formula & space group & method & remark & energy of mixing from Y2Sc3InN6 and Y2Al3InN6 in the C2/m structure [meV/atom] \\
\hline
Y2ScAl2InN6 & C2/m & r²SCAN+rVV10 & doubtful: it includes the strain energy of another functional's geometry & 53.43 \\